{"formula": "NiAu5In4", "sg": "C2/m", "xc": "PET-OMat-S (machine-learned potential)", "bulk modulus [GPa]": 80}